Computed values

Crystal	System	Method	Remark	out-of-plane IR intensity per cell [km/mol]
hydroxylated (101) face of α-cristobalite SiO2 with 4.9 OH nm⁻² present as single silanols	band of the wag of NH2 bonded to Hf (one mode per cell) at the reacting site after the step O-HfI3* + NH3 → O-HfI2(NH2)* + HI (earlier: HfI4 binds at O-H and loses I as HI), 1.6 nm² cell	rev-vdW-DF2	not checked against measurements; the product may have lower forms; less sure, as it couples to atoms that were held	28
clean 2×1-reconstructed Si(001) surface	band of the antisymmetric Ge-H stretch of GeH3 bonded to Ge (2 modes per cell) at the reacting site after the step GeH4(g) → GeH3* + H* (at neighbouring atoms of two dimers in one row (bare Ge and bare Ge)), 2.4 nm² cell	rev-vdW-DF2	not checked against measurements; the product may have lower forms	13
β-Si3N4(10-10) covered with NH2 (4.5 nm⁻²) and NH (4.5 nm⁻²)	band of the umbrella of CH3 bonded to N (6 modes per cell) at the reacting site after the step N-H* + Hf(NMe2)4 → N-Hf(NMe2)3* + HNMe2, 1.3 nm² cell	rev-vdW-DF2	not checked against measurements; the product may have lower forms	2.2